DFT-PBE gives Sn2LaNaO6 (space group Fm-3m, #225) (12 GPa) a lattice constant a of 7.960 Å, a density of 6.523 g/cm³ and a mean distance to the nearest neighbour of 2.155 Å.